Q: What does r²SCAN give for SrZnBi2 (space group I4/mmm) (no spin)?
A: The E_f is -0.5 eV/atom.

Q: What does r²SCAN give for Na2Pb2Si2O9 (space group Cmcm)?
A: The E_f is -1.9 eV/atom.

Q: What does r²SCAN give for Na6MgSeS3 (space group Cmc2_1)?
A: The E_f is -1.3 eV/atom.

Task: estimate the r²SCAN result for Rb2NaAuO2 (space group I4/mmm).
Answer: E_f -1.1 eV/atom

Task: estimate the r²SCAN result for Mo2Be10C7 (space group R-3m).
Answer: E_f -0.2 eV/atom

Task: estimate the PBE result for Y2Os3Pt (space group P6_3/mmc) (no spin).
Answer: E_f -0.5 eV/atom

Task: estimate the r²SCAN result for LaRh2Cu2B (space group Cmm2).
Answer: E_f -0.5 eV/atom

Experiment gives BeB2 (phase not stated) a formation enthalpy of -15.5 kcal/mol (298 K).
Task: estimate the PBE result for BeB2 (space group P6_3/mmc).
Answer: E_f 0.1 eV/atom

Q: What does PBE give for H2Si2CO3 (space group C2)?
A: The E_f is -1.6 eV/atom.

Q: What does r2SCAN+rVV10 give for Gd2GeBr2 (space group P-3m1)?
A: The E_f is -1.6 eV/atom.

Q: What does r2SCAN+U+rVV10 give for Mn2Pt5O12 (space group P-1)?
A: The E_f is -0.9 eV/atom.

Q: What does r²SCAN give for Ti2Ta3C3N2 (space group I4/mmm)?
A: The E_f is -1.1 eV/atom.